[RPBE at r2SCAN's lattice] zinc-blende ZnSe (space group F-43m), Al on Zn's site next to In on Zn's site, charge 0, Cs symmetry, local vibrational mode: the highest of 3, mainly a stretch of Se-Al: vibrational wavenumber in the harmonic approximation using a cell with 64 sites and a single k point = 356 1/cm
[RPBE at r2SCAN's lattice] monoclinic ZrO2 (space group P21/c), Si on Zr's site, charge -1, C1 symmetry, local vibrational mode: the highest of 2, mainly a stretch of O-Si (remark: its lab check passed, but had no case like this): harmonic wavenumber ν̃ = 828 1/cm
[DFT-r2SCAN] zincblende aluminum arsenide, O_As–O_As, charge +2, C2v symmetry, local vibrational mode: the 4th highest of 10 found about its light atoms, shared by the defect's O and O (remark: further local modes may be missing): harmonic wavenumber ν̃ = 439 1/cm, harmonic frequency with ¹⁸O replacing ¹⁶O at both O sites of the defect = 422 1/cm
[DFT-PBEsol] α-cristobalite SiO2(101) surface with 4.9 single silanol groups per nm², band of the bend of OH bonded to Si (mixed with the Si-O stretch of OH bonded to Si; motion of the slab's own bonds; one mode per cell) at the reacting site before the step O-H* + Hf(MeCp)2Me(OMe) → O-Hf(MeCp)2(OMe)* + CH4, 1.6 nm² supercell (remark: such values missed their lab check in r2SCAN+rVV10): band position (harmonic approximation) = 991 1/cm
[DFT-r2SCAN] 2H-MoS2 (space group P63/mmc), Se on S's site next to interstitial H, 2H polytype, at the measured lattice, charge +1, C3v symmetry, local vibrational mode: the highest of 2, mainly a stretch of S-H: harmonic wavenumber ν̃ = 2459 1/cm, harmonic vibrational frequency of the deuterated defect (H → D) = 1766 1/cm, vibrational frequency in the harmonic approximation with one sulfur-32 atom 1.36 Å from the defect's hydrogen replaced by sulfur-34 = 2457 1/cm
[RPBE at r2SCAN's lattice] zircon (ZrSiO4), F_O–H_i, charge 0, C1 symmetry, local vibrational mode: the 3rd highest of 4, in a phonon gap (remark: its lab check passed, but had no case like this): harmonic wavenumber ν̃ = 816 1/cm
[rev-vdW-DF2] Ge(111), with one H on each top Ge atom, band of the antisymmetric C-H stretch of CH3 bonded to N (the lower in wavenumber of 2 such; 9 modes per cell) at the reacting site after the step Ge-H* + Hf(NMe2)4 → Ge-Hf(NMe2)3* + HNMe2, 1.2 nm² cell (remark: the product may have lower forms): intensity-weighted average harmonic wavenumber = 2909 1/cm
[r2SCAN+rVV10] zinc-blende ZnS(110) slab bearing two intact H2S, one SH and one H for every three surface Zn atoms, band of the S-H stretch of hydrogen-bonded SH2 bonded to Zn (the lower in wavenumber of 2 such; one mode per cell) at the reacting site before the step S-H* + MoO2Cl2 → S-MoO2Cl* + HCl, 1.2 nm² supercell: band position (harmonic approximation) = 2177 1/cm, harmonic vibrational frequency upon H-to-D isotopic substitution = 1565 1/cm
[DFT-PBEsol] β-Si3N4(0001) with NH2 and NH coverages of 6.0 and 6.0 nm⁻², band of the twist of CH2 bonded to C and Si (mixed with the rock of CH3 bonded to C; one mode per cell) at the reacting site after the step N-H* + Si(nPr)(OMe)3 → N-Si(nPr)(OMe)2* + MeOH, 1.5 nm² supercell (remark: such values missed their lab check in r2SCAN+rVV10; the product may have lower forms): band position (harmonic approximation) = 972 1/cm
[RPBE at r2SCAN's lattice] cubic Y2O3 (space group Ia-3), Zr on Y's site next to interstitial O, charge +1, C1 symmetry, local vibrational mode: the only one, mainly a stretch of O-O (remark: its lab check passed, but had no case like this): harmonic wavenumber ν̃ = 881 1/cm
[DFT-r2SCAN] baddeleyite-type hafnia, S_O–Sn_Hf, charge +4, at a 3-fold site of O, C1 symmetry, local vibrational mode: the highest of 2, mainly a stretch of O-S (remark: its lab check passed, but had no case like this): harmonic wavenumber ν̃ = 983 1/cm, harmonic wavenumber ω for the ³⁴S-labeled defect (³⁴S replacing its own ³²S) = 974 1/cm, harmonic frequency ω with an O atom 1.54 Å away from the defect's S labeled as ¹⁸O instead of ¹⁶O = 946 1/cm
[r2SCAN+rVV10] NH-terminated TiN(111), with NH occupying all the next-layer N sites, band of the N-H stretch of hydrogen-bonded NH bonded to three Ti (2 modes per cell) at the reacting site after the step N-H* + MoO2Cl2 → N-MoO2Cl* + HCl, 0.9 nm² supercell (remark: such values missed their lab check in r2SCAN+rVV10; an idealized termination; the product may have lower forms): intensity-weighted average harmonic wavenumber = 3447 1/cm, harmonic vibrational frequency upon H-to-D isotopic substitution = 2521 1/cm
[PBEsol at r2SCAN's lattice] HfZrO4 (HZO) (space group Pc, no. 7), H_i–H_i, polar orthorhombic phase, Hf and Zr in alternate (001) planes, charge -2, C1 symmetry, local vibrational mode: the 2nd highest of 6: vibrational wavenumber in the harmonic approximation using a cell with 96 sites and a single k point = 1525 1/cm
[HSE06 at r2SCAN's lattice] zincblende gallium arsenide (space group F-43m, no. 216), As_Ga–O_As, charge +1, C3v symmetry, local vibrational mode: the only one, 2-fold degenerate: vibrational wavenumber in the harmonic approximation using a cell with 64 sites and a single k point = 423 1/cm
[r2SCAN+rVV10] W(110) with no preadsorbed species, band of the symmetric W-C stretch of C bonded to O and three W (one mode per cell) at the reacting site after the step Mo(CO)6 → Mo(CO)5* + CO*, 1.1 nm² supercell (remark: such values missed their lab check in r2SCAN+rVV10; the product may have lower forms): band position (harmonic approximation) = 562 1/cm
[DFT-PBEsol] Si0.5Ge0.5(100), with OH on each dimer's Si and H on its Ge, on alternate sides of the row, band of the Ge-H stretch of GeH bonded to Ge and two Si (one mode per cell) at the reacting site before the step O-H* + SiMe3(NMe2) → O-SiMe3* + HNMe2, 1.2 nm² cell (remark: one random arrangement of the alloy): band position (harmonic approximation) = 1978 1/cm
[rev-vdW-DF2] hydroxyl-terminated α-Al2O3(0001) (15.3 μ-OH/nm²), band of the O-H stretch of hydrogen-bonded OH bonded to two Al and Zn (the lower in wavenumber of 2 such; one mode per cell) at the reacting site after the step O-SiMe3* + ZnEt2 → O-ZnEt* + SiMe3Et (earlier: SiMe3(NMe2) binds at O-H and loses NMe2 as HNMe2), 1.4 nm² supercell (remark: such values missed their lab check in r2SCAN+rVV10; the product may have lower forms): band position (harmonic approximation) = 3366 1/cm
[DFT-r2SCAN] wurtzite gallium nitride, P_N–F_i, charge -1, Cs symmetry, local vibrational mode: the 3rd highest of 9, mostly of atoms other than the defect's F, in a phonon gap (remark: its lab check passed, but had no case like this; the structure may be metastable in r2SCAN): harmonic wavenumber ν̃ = 518 1/cm
[r2SCAN+rVV10] clean Si(001)-(2×1) surface, band of the antisymmetric deformation of CH3 bonded to Ge (2 modes per cell) at the reacting site after the step GeH3CH3(g) → GeH2CH3* + H* (at the two atoms of one dimer (bare Si and bare Si)), 2.4 nm² supercell (remark: the product may have lower forms): intensity-weighted average harmonic wavenumber = 1445 1/cm, harmonic vibrational frequency upon H-to-D isotopic substitution = 1044 1/cm
[DFT-PBEsol] bare La2O3(0001) in its hexagonal phase, band of the Hf-O stretch of O bonded to Hf and three La (mixed with the La-O stretch of O bonded to Hf and three La; Hf-O stretch of O bonded to Hf and two La; one mode per cell) at the reacting site after the step HfCl4 → HfCl3* + Cl*, 1.2 nm² supercell (remark: such values missed their lab check in r2SCAN+rVV10; other bonds also changed, which the equation doesn't show; the product may have lower forms): band position (harmonic approximation) = 568 1/cm
[DFT-r2SCAN] alpha-tin monoxide (space group P4/nmm, no. 129), K_Sn–H_i, charge 0, C1 but nearly Cs symmetry, local vibrational mode: the 2nd highest of 3, a bend or wag of H across its bond to O (remark: the structure may be metastable in r2SCAN): harmonic wavenumber ν̃ = 1030 1/cm, harmonic vibrational frequency of the deuterated defect (H → D) = 734 1/cm
[PBEsol at r2SCAN's lattice] 4H-SiC (space group P63mc), Mg on Si's site next to vanadium (V, which isn't a vacancy) on Si's site, 4H polytype, charge 0, Cs symmetry, local vibrational mode: the 2nd highest of 3, mostly of atoms other than the defect's Mg, in a phonon gap (remark: its lab check passed, but had no case like this): vibrational wavenumber in the harmonic approximation using a cell with 96 sites and a single k point = 696 1/cm
[rev-vdW-DF2] Rh(111) with no preadsorbed species, band of the skeletal bend at CH bonded to two C and Rh (the 2nd highest in wavenumber of 3 such; 2 modes per cell) at the reacting site after the step RuCp2 → Ru(C5H5)* + C5H5*, 1.0 nm² supercell (remark: such values missed their lab check in r2SCAN+rVV10; the product may have lower forms): intensity-weighted average harmonic wavenumber = 586 1/cm
[r2SCAN+rVV10] amorphous InGaZnO4 with 6.9 OH per nm², loss peak (mostly the O-H stretch of OH bonded to Ga and In; the lower in wavenumber of 2 such) in the infrared difference spectrum (after less before, reacting groups only, field normal to the surface, 20 cm-1 line width) of the step O-H* + AlMe3 → O-AlMe2* + CH4, 1.2 nm² cell (remark: such values missed their lab check in r2SCAN+rVV10; one small patch, and a learned potential made the glass; the product may have lower forms): band position (harmonic approximation) = 3773 1/cm